Formula  Space group  Theory  D(E) averaged from about 0.2 eV below to about 0.2 eV above E_F [states/eV per atom]
Mg6Ir2Au  #164  LDA  0.398